| formula | space group | functional | result |
|---|---|---|---|
| Y3HfGa12 | P4/mmm | r²SCAN | resistivity times mean free path along worst axis 16.7 ×10⁻¹⁶ Ω m² |
| Y4Sb2PSe | P2/m, no. 10 | r2SCAN+rVV10 | resistivity times mean free path along worst axis 28.8 ×10⁻¹⁶ Ω m² |
| ScFeIn5 | P4/mmm | r²SCAN | resistivity times mean free path along worst axis 38.6 ×10⁻¹⁶ Ω m² |
| gold niobium sulfide (AuNb2S4) | P3m1, no. 156 | r2SCAN+rVV10 | resistivity times mean free path along worst axis 500 ×10⁻¹⁶ Ω m² |
| intermetallic LaY3Al4 | P4/mmm, no. 123 | r²SCAN | resistivity times mean free path along worst axis 25.8 ×10⁻¹⁶ Ω m² |
| intermetallic FePd5Al2 | Pbam, no. 55 | r²SCAN | resistivity times mean free path along worst axis 21.1 ×10⁻¹⁶ Ω m²; spin polarisation of current 39 % |
| ordered Mg0.75Zn0.25 | Cmcm, no. 63 | r²SCAN | resistivity times mean free path along worst axis 13.9 ×10⁻¹⁶ Ω m² |
| intermetallic IrBe2 | Cmcm, no. 63 | r²SCAN | resistivity times mean free path along worst axis 19.2 ×10⁻¹⁶ Ω m² |
| Zr4AlGeC2 | P-6m2, no. 187 | r²SCAN | resistivity times mean free path along worst axis 24.7 ×10⁻¹⁶ Ω m² |
| zirconium copper silicide (Zr2CuSi4) | Cmcm, no. 63 | r²SCAN | resistivity times mean free path along worst axis 51.7 ×10⁻¹⁶ Ω m² |
| NbRu2Au | P4/mmm | r²SCAN | resistivity times mean free path along worst axis 13.2 ×10⁻¹⁶ Ω m² |
| MgFeRh2 | P4/mmm | r²SCAN | resistivity times mean free path along worst axis 23.7 ×10⁻¹⁶ Ω m²; spin polarisation of current 27 % |
| intermetallic Fe5RuIr6 | Immm, no. 71 | r²SCAN | resistivity times mean free path along worst axis 17.1 ×10⁻¹⁶ Ω m²; spin polarisation of current 13 % |
| intermetallic Y2Au4ZnIn | P4/mmm, no. 123 | r²SCAN | resistivity times mean free path along worst axis 11.7 ×10⁻¹⁶ Ω m² |
| calcium magnesium germanide (CaMg2Ge2) | P4/nmm, no. 129 | r²SCAN | resistivity times mean free path along worst axis 282 ×10⁻¹⁶ Ω m² |
| Pt2Zn2Ga | P-3m1 | r²SCAN | resistivity times mean free path along worst axis 12.5 ×10⁻¹⁶ Ω m² |